Simulation summary

formula  space group  system  theory  remark  result
titanium niobium antimonide (Ti₂NbSb)  P4/mmm  -  PET-OMat-S (machine-learned potential)  -  shear modulus (Hill average) 55.49 GPa; Young's modulus (Hill average) 144.9 GPa; elastic constant C11 182.7 GPa; elastic constant C12 103.7 GPa; elastic constant C13 74.93 GPa; elastic constant C33 248.7 GPa
mercury zinc telluride (HgZn₆Te₇)  P1  I at the Te position (site 1 of 7), on 1 of 14 sublattice sites  DFT-r2SCAN  -  lattice constant a 4.354 Å; lattice constant b 7.593 Å; lattice constant c 13.32 Å; mean distance from the doped site to its 4 nearest neighbours 2.976 Å; change in volume per atom 1.855 %
Sc₄P₃Te  P6₃/mmc  -  PET-OMat-S (machine-learned potential)  -  bulk modulus 86 GPa
Bi₃TeS₃  Cm  -  rev-vdW-DF2  doubtful  energy of mixing from Bi3Te4 and Bi3S4 in the R-3m structure -6.563 meV/atom
In₅Al₂PAs₆  I4̄m2  neutral In-on-As antisite defect (site 1 of 3), supercell size: 28 atoms  DFT-PBEsol  -  theoretical gap between filled and empty levels 0.000 eV
Hf3CoNi2Al3  P-62m  -  DFT-HSE06  -  volume 15.4 Å³/atom
W  Pm3̄n  substitutional La atom (12-fold site), 6.25% La-doped  HISS  -  density of states within about 0.4 eV of the Fermi level 0.515 states/eV per atom
sodium ruthenium bismuth oxide (NaRuBi₂O₆)  R3  Se at the O position (3-fold site), on 1 of 18 sublattice sites  DFT-r2SCAN  -  lattice constant a 5.710 Å; lattice constant c 15.41 Å; mean distance from the doped site to its nearest neighbour 2.461 Å; change in volume per atom 6.962 %